Relaxed structures from a DFT study of Cu on Ga's site next to Sn on Ga's site in GaAs (F-43m)

They can include metastable forms and reference structures, such as a clean host or a free molecule. Learned potentials proposed many of the starting structures, and made any amorphous part.

A periodic cell (As128CuGa126Sn, charge -1), relaxed in DD-r2SCAN (8.6% exact exchange):
256
Lattice="-11.3151 11.3151 11.3151 11.3151 -11.3151 11.3151 11.3151 11.3151 -11.3151" pbc="T T T"
As 7.069 7.07 -7.069
As 9.904 9.904 -7.081
Ga 8.491 8.491 -5.667
Ga 5.655 5.656 -5.643
As 9.904 7.07 -4.259
As 7.069 9.905 -4.259
As 12.723 4.242 -4.241
As 4.242 12.724 -4.241
Ga 11.346 8.469 -2.871
Ga 8.468 11.347 -2.871
Ga 11.299 2.835 -2.82
Ga 16.972 2.83 -2.826
Ga 5.6 2.852 -2.796
Ga 2.852 5.6 -2.796
Ga 8.474 5.672 -2.839
Ga 14.145 5.653 -2.835
Ga 5.671 8.474 -2.839
Ga 2.835 11.3 -2.82
Ga 5.653 14.146 -2.835
Ga 2.829 16.973 -2.826
As 9.983 9.984 -1.49
As 7.065 1.436 -1.41
As 12.723 1.415 -1.413
As 18.387 1.413 -1.415
As 9.873 4.235 -1.412
As 15.556 4.243 -1.412
As 4.283 4.283 -1.369
As 6.921 6.922 -1.448
As 1.435 7.066 -1.41
As 12.731 7.069 -1.416
As 4.235 9.873 -1.412
As 1.414 12.723 -1.413
As 7.068 12.732 -1.416
As 4.242 15.557 -1.412
As 1.413 18.388 -1.415
Ga 2.854 2.854 -0.051
Sn 8.445 8.445 -0.056
Ga 5.655 0.021 0.001
Ga 11.314 -0.004 0.007
Ga 14.144 2.82 0
Cu 5.624 5.625 0.024
Ga 11.325 5.62 -0.024
Ga 0.021 5.656 0.001
Ga -0.005 11.315 0.007
Ga 5.62 11.325 -0.024
Ga 2.82 14.145 0
Ga 8.451 2.848 0.058
Ga 2.847 8.451 0.058
As 1.417 -1.409 1.412
As 7.071 -1.407 1.413
As 18.387 -1.416 1.414
As -1.41 1.417 1.412
As 4.245 1.436 1.409
As 9.904 1.405 1.414
As 15.56 1.41 1.415
As 1.436 4.245 1.409
As 12.732 4.229 1.419
As 7.016 4.283 1.364
As 4.283 7.016 1.364
As -1.407 7.071 1.413
As 15.558 7.068 1.413
As 1.404 9.905 1.414
As 4.229 12.733 1.419
As 1.409 15.56 1.415
As 7.068 15.558 1.413
As -1.416 18.388 1.414
As 9.95 6.986 1.49
As 6.986 9.95 1.49
Ga 5.663 -2.823 2.824
Ga 11.316 -2.832 2.832
Ga 16.974 -2.83 2.832
Ga 2.843 0.017 2.812
Ga 8.489 0.001 2.836
Ga 14.145 -0.006 2.831
Ga 19.805 0.006 2.821
Ga 0.016 2.843 2.812
Ga 11.309 2.813 2.835
Ga 16.973 2.832 2.823
Ga 5.703 2.852 2.801
Ga 8.426 5.559 2.838
Ga -2.824 5.663 2.824
Ga 2.852 5.704 2.801
Ga 14.143 5.653 2.826
Ga 5.558 8.427 2.838
Ga 0.001 8.49 2.836
Ga 11.33 8.494 2.848
Ga -2.833 11.316 2.832
Ga 2.813 11.309 2.835
Ga 8.494 11.331 2.848
Ga -0.007 14.146 2.831
Ga 5.652 14.143 2.826
Ga -2.83 16.975 2.832
Ga 2.831 16.974 2.823
Ga 0.005 19.805 2.821
As 7.072 -4.242 4.243
As 12.727 -4.246 4.244
As 4.248 -1.408 4.235
As 9.902 -1.42 4.246
As 15.557 -1.419 4.246
As 1.42 1.421 4.234
As 7.07 1.408 4.248
As 12.733 1.407 4.248
As 18.387 1.419 4.236
As -1.409 4.248 4.235
As 4.244 4.245 4.219
As 15.558 4.241 4.243
As -4.243 7.072 4.243
As 1.407 7.07 4.248
As 7.063 7.064 4.23
As -1.42 9.903 4.247
As 9.894 9.894 4.249
As 1.407 12.733 4.248
As -1.42 15.557 4.246
As 4.24 15.558 4.243
As 1.419 18.388 4.236
As 9.911 4.228 4.263
As 12.735 7.064 4.252
As 4.228 9.911 4.263
As 7.064 12.735 4.252
Ga 2.841 -2.827 5.642
Ga 0.007 0.007 5.641
Ga 16.972 0.006 5.648
Ga -2.828 2.842 5.642
Ga 2.841 2.842 5.64
Ga 5.649 5.649 5.643
Ga 0.005 16.973 5.648
Ga 8.491 -2.834 5.663
Ga 14.147 -2.842 5.665
Ga 5.666 -0.003 5.658
Ga 11.319 -0.009 5.664
Ga 8.487 2.811 5.663
Ga 14.144 2.824 5.66
Ga 11.314 5.648 5.666
Ga -0.004 5.666 5.658
Ga -2.834 8.492 5.663
Ga 2.811 8.488 5.663
Ga 8.467 8.468 5.651
Ga -0.01 11.319 5.664
Ga 5.647 11.315 5.666
Ga 11.313 11.313 5.659
Ga -2.842 14.148 5.665
Ga 2.824 14.144 5.66
As 7.072 -7.07 7.075
As 15.545 -4.255 7.08
As 4.244 -4.243 7.069
As 9.905 -4.245 7.076
As 1.431 -1.406 7.054
As 7.073 -1.42 7.076
As 12.732 -1.423 7.076
As -1.407 1.431 7.054
As 4.246 1.418 7.065
As 9.903 1.405 7.08
As -4.244 4.244 7.069
As 1.417 4.246 7.065
As 7.07 4.24 7.066
As 12.734 4.24 7.079
As -7.07 7.072 7.075
As -1.421 7.073 7.076
As 4.24 7.071 7.066
As 9.896 7.069 7.07
As -4.246 9.906 7.076
As 1.404 9.904 7.08
As 7.068 9.897 7.07
As 12.726 9.896 7.071
As -1.423 12.732 7.077
As 4.239 12.734 7.079
As 9.895 12.726 7.071
As -4.256 15.545 7.08
Ga 8.494 -5.66 8.49
Ga 5.662 -2.834 8.487
Ga 11.331 -2.845 8.502
Ga 2.839 0.004 8.48
Ga 8.49 -0.009 8.493
Ga 0.004 2.84 8.48
Ga 5.66 2.828 8.482
Ga 11.317 2.822 8.49
Ga -2.835 5.662 8.487
Ga 2.828 5.661 8.482
Ga 8.482 5.651 8.482
Ga -5.661 8.494 8.49
Ga -0.01 8.49 8.493
Ga 5.651 8.482 8.482
Ga 11.309 8.483 8.484
Ga -2.845 11.331 8.502
Ga 2.822 11.317 8.49
Ga 8.483 11.31 8.483
As 9.908 -7.072 9.901
As 7.075 -4.246 9.903
As 4.245 -1.415 9.899
As 9.905 -1.42 9.903
As 1.431 1.432 9.893
As 7.072 1.413 9.9
As -1.415 4.246 9.899
As 4.248 4.248 9.897
As 9.899 4.241 9.9
As -4.246 7.075 9.903
As 1.412 7.072 9.9
As 7.07 7.07 9.898
As -7.073 9.908 9.901
As -1.421 9.906 9.903
As 4.241 9.9 9.9
As 9.895 9.895 9.9
Ga 8.492 -8.485 11.311
Ga 5.66 -5.66 11.313
Ga 2.834 -2.832 11.311
Ga 8.492 -2.832 11.319
Ga 0.036 0.037 11.332
Ga 5.66 0 11.316
Ga -2.832 2.834 11.311
Ga 2.84 2.84 11.316
Ga 8.482 2.83 11.317
Ga -5.66 5.66 11.313
Ga -0.001 5.66 11.316
Ga 5.659 5.659 11.316
Ga 11.312 5.659 11.313
Ga -8.486 8.493 11.311
Ga -2.832 8.493 11.319
Ga 2.83 8.483 11.317
Ga 8.483 8.483 11.312
Ga 5.658 11.312 11.313
Ga 11.313 11.313 11.307
As 7.075 -7.071 12.727
As 1.42 -1.417 12.729
As 7.073 -1.417 12.729
As -1.418 1.42 12.729
As 4.244 1.415 12.73
As 9.894 1.418 12.73
As 1.415 4.245 12.73
As 7.069 4.244 12.732
As -7.071 7.075 12.727
As -1.417 7.073 12.729
As 4.244 7.07 12.732
As 1.417 9.895 12.73
Ga 5.658 -2.831 14.142
Ga 2.832 0.001 14.147
Ga 0.001 2.832 14.147
Ga -2.832 5.658 14.142
Ga 2.83 5.656 14.15
Ga 5.655 2.831 14.15
As 4.243 -1.42 15.555
As 1.411 1.412 15.556
As 7.068 1.412 15.559
As -1.421 4.244 15.555
As 4.241 4.241 15.564
Ga 5.656 -5.655 16.971
Ga 2.831 -2.83 16.976
Ga 5.65 -0.001 16.974
Ga -2.83 2.831 16.976
Ga 2.824 2.824 16.98
Ga -5.656 5.657 16.971
Ga -0.002 5.651 16.974
As 4.242 1.407 18.382
As 1.406 4.242 18.381
Ga 2.822 0.004 19.798
Ga 0.004 2.823 19.798
As 1.407 1.407 21.216

A periodic cell (As128CuGa126Sn, net moment 1 μB), relaxed in r2SCAN:
256
Lattice="-11.3357 11.3357 11.3357 11.3357 -11.3357 11.3357 11.3357 11.3357 -11.3357" pbc="T T T"
Ga 11.336 8.502 -8.501
Ga 8.501 11.334 -8.501
As 9.921 9.92 -7.086
As 7.085 12.755 -7.087
Ga 11.337 5.677 -5.671
Ga 8.503 8.502 -5.668
Ga 5.674 11.335 -5.669
Ga 8.504 14.164 -5.664
Ga 5.67 16.998 -5.662
As 9.933 7.099 -4.254
As 7.094 9.925 -4.252
As 9.921 12.747 -4.251
As 12.751 4.26 -4.25
As 4.256 12.749 -4.249
As 7.086 15.577 -4.245
Ga 8.491 5.684 -2.86
Ga 5.662 8.489 -2.867
Ga 17.001 2.842 -2.828
Ga 11.331 2.851 -2.831
Ga 14.162 5.68 -2.828
Ga 11.333 8.552 -2.834
Ga 2.841 11.332 -2.832
Ga 8.549 11.297 -2.81
Ga 5.682 14.148 -2.822
Ga 2.843 16.998 -2.828
As 4.162 4.168 -1.498
As 7.22 7.238 -1.46
As 7.088 1.418 -1.418
As 12.747 1.428 -1.415
As 18.418 1.42 -1.415
As 9.916 4.284 -1.42
As 15.582 4.26 -1.415
As 12.742 7.101 -1.423
As 4.271 9.915 -1.421
As 9.91 9.864 -1.375
As 1.422 12.749 -1.416
As 7.101 12.721 -1.411
As 4.26 15.576 -1.414
As 1.422 18.418 -1.415
Sn 5.693 5.709 -0.052
Ga 11.342 -0.001 -0.001
Ga 16.999 0.005 0.001
Ga 2.795 2.799 0.021
Ga 8.536 2.824 -0.023
Ga 14.159 2.85 0.001
Ga 11.301 5.731 0.018
Ga 2.811 8.537 -0.022
Ga 14.159 8.507 0.002
Cu 8.526 8.552 0.005
Ga 5.714 11.288 0.03
Ga 11.325 11.312 -0.042
Ga 8.507 14.147 0.004
Ga 2.845 14.158 0.002
Ga 0.004 17.001 0.001
Ga 5.672 16.996 0.003
As 1.418 -1.418 1.416
As 7.089 -1.416 1.415
As 12.754 -1.418 1.417
As 18.417 -1.415 1.417
As 4.254 1.413 1.417
As 9.93 1.416 1.42
As 15.58 1.426 1.416
As 21.252 1.417 1.417
As 1.406 4.254 1.418
As 12.738 4.276 1.413
As -1.42 7.088 1.418
As 9.877 7.177 1.395
As 7.143 9.848 1.414
As 1.407 9.932 1.422
As 4.267 12.736 1.416
As 9.92 12.726 1.413
As 1.424 15.581 1.416
As 7.087 15.576 1.414
As -1.415 18.42 1.417
As 7.165 4.203 1.492
As 4.185 7.169 1.499
Ga 2.833 -0.003 2.837
Ga 8.505 0.001 2.832
Ga 14.169 0.004 2.832
Ga -0.007 2.831 2.838
Ga 11.341 2.849 2.833
Ga 17.003 2.836 2.834
Ga -2.836 5.668 2.836
Ga 8.562 5.74 2.848
Ga 14.167 5.673 2.836
Ga -0.005 8.505 2.835
Ga 11.33 8.491 2.829
Ga 2.836 11.345 2.839
Ga 8.48 11.311 2.823
Ga 0 14.173 2.833
Ga 5.671 14.162 2.837
Ga 2.837 17.002 2.832
Ga 5.654 2.818 2.859
Ga 2.806 5.654 2.863
Ga 5.699 8.576 2.872
As 18.42 -4.249 4.247
As 4.26 -1.417 4.244
As 9.919 -1.416 4.25
As 15.586 -1.414 4.248
As 1.419 1.42 4.247
As -1.416 15.591 4.249
As 1.423 18.422 4.246
As 7.092 1.413 4.259
As 12.754 1.422 4.25
As -1.42 4.251 4.253
As 4.252 4.256 4.262
As 9.928 4.258 4.262
As 15.587 4.251 4.252
As -4.251 7.083 4.254
As 1.404 7.091 4.265
As 7.081 7.092 4.264
As 12.76 7.089 4.26
As -1.419 9.921 4.254
As 4.231 9.935 4.282
As 9.924 9.923 4.254
As 1.414 12.758 4.254
As 7.087 12.752 4.256
As 4.252 15.585 4.25
Ga 5.667 -5.667 5.668
Ga 2.842 -2.831 5.66
Ga 8.499 -2.833 5.665
Ga 14.157 -2.831 5.652
Ga 0.005 0.003 5.667
Ga 5.668 -0.002 5.672
Ga 11.335 0.004 5.666
Ga 2.831 2.833 5.673
Ga 8.504 2.843 5.672
Ga 14.174 2.833 5.671
Ga -0.008 5.665 5.677
Ga 5.672 5.677 5.679
Ga 11.348 5.673 5.676
Ga -2.834 8.5 5.67
Ga 2.826 8.506 5.685
Ga 8.509 8.511 5.67
Ga -0.001 11.34 5.671
Ga 5.667 11.35 5.679
Ga 11.334 11.333 5.669
Ga -2.832 14.166 5.657
Ga 2.832 14.176 5.671
Ga 8.498 14.169 5.669
As 7.083 -7.082 7.087
As 9.916 -4.251 7.081
As 15.574 -4.253 7.059
As 4.25 -4.25 7.084
As 1.434 -1.412 7.067
As 7.085 -1.419 7.086
As 12.754 -1.414 7.082
As 4.256 1.42 7.084
As 9.92 1.419 7.086
As 12.76 4.249 7.092
As 1.416 4.252 7.087
As 7.086 4.253 7.091
As -7.079 7.082 7.091
As -1.422 7.083 7.092
As 4.248 7.087 7.093
As 9.921 7.086 7.088
As -4.25 9.919 7.085
As 1.408 9.923 7.096
As 7.083 9.922 7.088
As -1.417 12.761 7.087
As 4.246 12.762 7.094
As 9.916 12.752 7.086
As -4.252 15.587 7.066
Ga 11.325 -8.503 8.501
Ga 8.498 -5.664 8.501
Ga 14.131 -5.649 8.458
Ga 5.663 -2.832 8.503
Ga 11.329 -2.828 8.494
Ga 2.834 0.005 8.498
Ga 8.499 0.002 8.501
Ga 0.003 2.826 8.502
Ga 5.668 2.836 8.504
Ga 11.339 2.834 8.504
Ga -2.833 5.659 8.507
Ga 2.832 5.667 8.506
Ga 8.506 5.671 8.504
Ga -5.662 8.499 8.504
Ga -0.004 8.5 8.508
Ga 5.668 8.507 8.505
Ga 11.339 8.5 8.504
Ga -8.501 11.328 8.502
Ga -2.829 11.335 8.498
Ga 2.83 11.343 8.507
Ga 8.499 11.337 8.504
Ga -5.649 14.14 8.46
As 9.914 -7.083 9.919
As 7.082 -4.249 9.919
As 12.745 -4.247 9.916
As 4.247 -1.416 9.918
As 9.917 -1.415 9.918
As 1.426 1.422 9.918
As 7.084 1.417 9.92
As -1.419 4.24 9.92
As 4.254 4.254 9.92
As 9.921 4.25 9.921
As -4.25 7.08 9.921
As 1.414 7.083 9.922
As 7.084 7.086 9.919
As -7.082 9.917 9.92
As -1.418 9.921 9.922
As 4.247 9.922 9.921
As 9.914 9.914 9.919
Ga 8.499 -8.501 11.338
Ga 5.665 -5.664 11.339
Ga 11.326 -5.664 11.333
Ga 8.498 -2.832 11.334
Ga 5.664 -0.002 11.334
Ga 11.329 0.008 11.335
Ga 2.836 2.834 11.331
Ga 8.499 2.836 11.335
Ga -0.004 5.66 11.334
Ga 5.668 5.67 11.335
Ga -8.499 8.499 11.338
Ga -2.833 8.499 11.334
Ga 2.833 8.5 11.335
Ga 8.499 8.5 11.337
Ga -5.664 11.332 11.333
Ga 11.325 11.325 11.339
As 1.412 4.243 12.75
As -1.42 7.081 12.75
As 7.083 -7.082 12.753
As 4.248 -4.248 12.752
As 1.41 -1.412 12.753
As 7.083 -1.418 12.752
As 4.25 1.415 12.751
As 9.915 1.421 12.753
As 7.084 4.252 12.751
As -7.08 7.082 12.751
As 4.249 7.084 12.751
Ga 5.666 -2.838 14.169
Ga 2.829 -0.006 14.163
Ga 8.501 -0.002 14.166
Ga -0.011 2.817 14.157
Ga 5.666 2.83 14.162
Ga -2.839 5.662 14.165
Ga 2.826 5.664 14.161
Ga 8.5 5.668 14.168
Ga -5.663 8.5 14.166
Ga -0.006 8.501 14.162
Ga 5.665 8.501 14.167
As 4.25 -1.421 15.583
As 1.414 1.412 15.582
As 7.084 1.414 15.581
As -1.423 4.243 15.577
As 4.245 4.247 15.575
As -4.251 7.083 15.584
As 1.408 7.083 15.576
Ga 2.84 -2.835 17.009
Ga 5.67 -0.01 16.993
Ga 2.829 2.83 16.99
Ga -0.015 5.666 16.987
Ga 5.661 5.663 16.986
As 1.418 -1.419 18.423
As 4.244 1.403 18.404
As 1.397 4.243 18.402
As 1.4 1.402 21.249

A periodic cell (As128CuGa126Sn, charge -1), relaxed in r2SCAN:
256
Lattice="-11.3357 11.3357 11.3357 11.3357 -11.3357 11.3357 11.3357 11.3357 -11.3357" pbc="T T T"
As 7.082 7.083 -7.081
As 9.922 9.923 -7.094
Ga 5.666 5.666 -5.653
Ga 8.506 8.507 -5.678
As 9.922 7.083 -4.266
As 7.082 9.922 -4.266
As 12.746 4.25 -4.249
As 4.249 12.747 -4.249
Ga 11.368 8.485 -2.877
Ga 8.484 11.368 -2.877
Ga 11.32 2.841 -2.825
Ga 17.003 2.835 -2.831
Ga 5.61 2.857 -2.801
Ga 2.857 5.611 -2.801
Ga 8.488 5.682 -2.843
Ga 14.171 5.664 -2.84
Ga 5.682 8.489 -2.843
Ga 2.84 11.32 -2.825
Ga 5.663 14.171 -2.84
Ga 2.834 17.003 -2.831
As 10.004 10.004 -1.496
As 7.078 1.439 -1.413
As 12.746 1.418 -1.415
As 18.421 1.416 -1.417
As 9.89 4.243 -1.414
As 4.293 4.294 -1.368
As 15.585 4.25 -1.415
As 6.927 6.927 -1.448
As 1.438 7.078 -1.413
As 12.754 7.082 -1.419
As 4.243 9.891 -1.414
As 1.417 12.746 -1.415
As 7.081 12.755 -1.419
As 4.25 15.585 -1.415
As 1.415 18.421 -1.417
Ga 2.859 2.859 -0.05
Sn 8.46 8.46 -0.058
Ga 5.666 0.021 0.001
Ga 11.335 -0.004 0.008
Ga 14.17 2.825 0
Cu 5.633 5.634 0.023
Ga 11.345 5.63 -0.024
Ga 0.021 5.666 0.001
Ga -0.004 11.335 0.008
Ga 5.63 11.346 -0.024
Ga 2.825 14.171 0
Ga 8.465 2.854 0.058
Ga 2.853 8.466 0.058
As 1.42 -1.412 1.414
As 7.084 -1.409 1.415
As 18.421 -1.418 1.417
As -1.412 1.42 1.414
As 4.253 1.439 1.412
As 9.922 1.408 1.417
As 15.588 1.412 1.417
As 12.755 4.236 1.421
As 1.439 4.253 1.412
As 7.024 4.294 1.363
As 4.294 7.025 1.363
As -1.41 7.084 1.415
As 15.586 7.081 1.415
As 1.408 9.922 1.417
As 4.236 12.756 1.421
As 1.412 15.589 1.417
As 7.081 15.587 1.415
As -1.419 18.421 1.417
As 9.969 6.997 1.494
As 6.997 9.969 1.494
Ga 5.673 -2.829 2.829
Ga 11.337 -2.837 2.837
Ga 17.005 -2.835 2.837
Ga 2.848 0.017 2.817
Ga 8.505 0.001 2.841
Ga 14.171 -0.006 2.837
Ga 19.841 0.006 2.826
Ga 0.016 2.848 2.817
Ga 11.33 2.818 2.84
Ga 17.004 2.837 2.828
Ga 5.713 2.858 2.806
Ga 8.441 5.569 2.842
Ga -2.829 5.674 2.829
Ga 2.857 5.714 2.806
Ga 14.168 5.663 2.832
Ga 5.568 8.441 2.842
Ga 0 8.505 2.841
Ga -2.838 11.337 2.837
Ga 2.818 11.33 2.84
Ga -0.007 14.172 2.837
Ga 5.662 14.169 2.832
Ga -2.835 17.006 2.837
Ga 2.836 17.005 2.828
Ga 0.005 19.841 2.826
Ga 11.351 8.509 2.854
Ga 8.509 11.351 2.854
As 4.256 -1.411 4.242
As 1.423 1.424 4.241
As 18.421 1.422 4.243
As -1.411 4.257 4.242
As 4.252 4.253 4.227
As 7.076 7.076 4.237
As 1.421 18.422 4.243
As 7.085 -4.25 4.25
As 9.921 -1.422 4.254
As 15.586 -1.422 4.254
As 7.083 1.411 4.255
As 12.756 1.41 4.255
As 9.928 4.235 4.27
As 15.586 4.249 4.251
As -4.25 7.085 4.25
As 1.41 7.083 4.255
As 12.758 7.077 4.26
As -1.423 9.921 4.254
As 4.235 9.928 4.27
As 9.912 9.912 4.257
As 1.409 12.757 4.255
As 7.076 12.758 4.26
As -1.422 15.586 4.254
As 4.248 15.586 4.251
Ga 2.846 2.847 5.65
Ga 2.847 -2.832 5.652
Ga 8.507 -2.839 5.673
Ga 14.173 -2.847 5.676
Ga 0.007 0.008 5.651
Ga 5.676 -0.003 5.668
Ga 11.34 -0.009 5.675
Ga 17.004 0.005 5.659
Ga -2.833 2.848 5.652
Ga 8.503 2.816 5.673
Ga 14.17 2.829 5.671
Ga -0.003 5.677 5.668
Ga 5.659 5.659 5.653
Ga 11.335 5.658 5.676
Ga -2.839 8.507 5.673
Ga 2.816 8.503 5.673
Ga 8.483 8.483 5.661
Ga -0.01 11.34 5.675
Ga 5.657 11.335 5.676
Ga 11.333 11.334 5.669
Ga -2.847 14.173 5.676
Ga 2.829 14.17 5.671
Ga 0.005 17.004 5.659
As 7.084 -7.082 7.088
As 4.252 -4.251 7.082
As 9.924 -4.253 7.089
As 15.573 -4.263 7.093
As 1.434 -1.408 7.066
As 7.086 -1.423 7.089
As 12.755 -1.425 7.09
As -1.409 1.435 7.066
As 4.254 1.421 7.077
As 9.922 1.407 7.093
As 7.083 4.248 7.079
As 12.757 4.247 7.092
As -4.251 4.252 7.082
As 1.42 4.254 7.077
As -7.083 7.085 7.088
As -1.423 7.087 7.089
As 4.248 7.084 7.079
As 9.914 7.081 7.083
As -4.254 9.924 7.089
As 1.407 9.922 7.093
As 7.081 9.915 7.083
As 12.749 9.914 7.084
As 9.913 12.75 7.084
As -1.426 12.755 7.09
As 4.247 12.757 7.092
As -4.264 15.573 7.093
Ga 8.509 -5.671 8.505
Ga 11.352 -2.85 8.517
Ga 5.672 -2.839 8.503
Ga 2.845 0.005 8.495
Ga 8.506 -0.009 8.508
Ga 0.004 2.845 8.495
Ga 5.671 2.833 8.497
Ga 11.337 2.827 8.506
Ga -2.84 5.673 8.503
Ga 2.833 5.671 8.497
Ga 8.497 5.662 8.498
Ga -5.671 8.51 8.505
Ga -0.01 8.506 8.508
Ga 5.661 8.498 8.498
Ga 11.33 8.498 8.499
Ga 2.827 11.338 8.506
Ga 8.498 11.33 8.499
Ga -2.851 11.352 8.517
As 9.926 -7.085 9.919
As 7.088 -4.253 9.921
As 4.253 -1.417 9.917
As 9.924 -1.423 9.921
As 1.435 1.435 9.911
As 7.085 1.415 9.918
As 9.917 4.249 9.918
As -1.418 4.254 9.917
As 4.256 4.257 9.915
As -4.254 7.088 9.921
As 1.415 7.085 9.918
As 7.083 7.083 9.916
As -7.086 9.926 9.919
As -1.423 9.924 9.921
As 4.249 9.918 9.918
As 9.913 9.914 9.918
Ga 8.508 -8.501 11.331
Ga 5.67 -5.67 11.334
Ga 2.839 -2.837 11.331
Ga 8.508 -2.837 11.339
Ga 5.67 0 11.337
Ga -2.837 2.839 11.331
Ga 2.846 2.846 11.337
Ga 8.498 2.836 11.337
Ga -5.67 5.671 11.334
Ga -0.001 5.671 11.337
Ga 5.669 5.67 11.336
Ga 11.332 5.669 11.334
Ga -8.501 8.508 11.331
Ga -2.838 8.508 11.339
Ga 2.835 8.498 11.337
Ga 8.498 8.499 11.333
Ga 5.669 11.333 11.334
Ga 11.334 11.334 11.327
Ga 0.037 0.037 11.352
As 7.088 -7.084 12.75
As 1.422 -1.42 12.752
As 7.085 -1.419 12.752
As -1.42 1.423 12.752
As 4.252 1.418 12.753
As 9.912 1.42 12.754
As 1.417 4.253 12.753
As 7.082 4.252 12.755
As -7.084 7.088 12.75
As -1.42 7.086 12.752
As 4.252 7.083 12.755
As 1.42 9.913 12.754
Ga 5.668 -2.836 14.167
Ga 2.837 0.001 14.173
Ga 0.001 2.837 14.173
Ga 5.665 2.836 14.176
Ga -2.837 5.668 14.167
Ga 2.835 5.666 14.176
As 4.251 -1.423 15.584
As 1.414 1.414 15.585
As 7.081 1.415 15.587
As 4.249 4.249 15.592
As -1.423 4.252 15.584
As 1.414 7.082 15.587
Ga 5.666 -5.666 17.002
Ga 2.836 -2.835 17.007
Ga 5.66 -0.001 17.005
Ga -2.836 2.836 17.007
Ga 2.829 2.829 17.011
Ga -5.666 5.667 17.002
Ga -0.001 5.661 17.005
As 4.249 1.41 18.416
As 1.41 4.25 18.416
Ga 2.827 0.004 19.834
Ga 0.004 2.828 19.834
As 1.41 1.411 21.255
